DFT-r2SCAN gives scandium gallium aluminum nitride (ScGa2AlN4) (P2/m, no. 10) a θ_D from elastic constants of 781.9 K.
DFT-PBEsol predicts that calcium beryllium selenide (CaBeSe2) (Cm, no. 8) has a θ_D from elastic constants of 247.4 K.